{"formula": "HfO2: monoclinic HfO2 with 2 N added and 1 O removed, in charge state −2, structure e32e8a", "xc": "r2SCAN meta-GGA", "total energy change from the initial state [eV]": -2.20}